DFT results

PBE+D3(BJ) predicts that SnReS2Se2 (No. 156) (+1% biaxial strain in the (0001) plane) has a cell volume per atom of 21.2 Å^3/atom. DFT (PBEsol) gives NbP (I41md) a cell volume per atom of 15.5 Å^3/atom. SevenNet-l3i5 (machine-learned potential) predicts that Cu2CdTiSe4 (I-42m) has a cell volume per atom of 24.2 Å^3/atom. DFT (PBEsol) gives ordered Sn0.375Ge0.625 (No. 6) (at 2 GPa) a cell volume per atom of 26.2 Å^3/atom.